Calculated properties

When orthorhombic HfSn₃O₈ [Pmmm] ((010)-plane biaxial strain: +4.5%) is calculated with GLLB-SC, the calculated energy band gap is 2.95 eV. When Co2Ni2PbGe [P3m1] (at 5 GPa) is calculated with PBEsol, the volume is 12.6 Å^3/atom. When a nanosheet of WVS₄ is calculated with WC, the DOS near EF (about ±0.2 eV) is 0.499 states/eV per atom. We ran PET-OMAD-S (machine-learned potential) on rhombohedral Sn₄GeSeTe₄ [R3m] ((0001)-plane biaxial strain: -1.2%) and found that its ΔE vs. the undeformed cell is 1.329 meV per atom and its mean biaxial stress (tension positive) is -0.594 GPa.